{"formula": "amorphous oxide with a metal composition of In:Ga:Zn = 3:1:1", "case": "H atom (neighbours In at 1.80 Å (which has 5 O), In at 2.18 Å (5 O); nearest O at 2.56 and 2.65 Å) at interstitial H (charge -1; as H on metal; nearest metals In at 1.8 Å, In at 2.2 Å, In at 2.8 Å, Ga at 3.6 Å and In at 3.6 Å)", "xc": "LAK on r2SCAN geometries", "remark": "such values missed their lab check, which had only other elements; a learned potential made the glass; the structure isn't a minimum in HSE06; usually not the lowest form at this charge; includes a lasting rearrangement of the glass", "quadrupole coupling C_Q of ²H [MHz]": 0.048, "field-gradient asymmetry η": 0.60}
{"formula": "the transition state of the gas-phase protolysis W(OH)2F4 + H2O → W(OH)3F3 + HF", "case": "singlet path", "xc": "ωB97X-D3(BJ)", "W-F distance (breaking bond) [Å]": 2.23, "W-F Mayer bond order (breaking bond)": 0.42, "H-O distance (breaking bond) [Å]": 1.28, "H-O Mayer bond order (breaking bond)": 0.35, "W-O distance (forming bond) [Å]": 2.04, "W-O Mayer bond order (forming bond)": 0.79}